{"compound": "GaGdNi", "space_group": "P-62m, No. 189", "method": "DFT (r2SCAN)", "magnetic moment [μB/atom]": 2.48}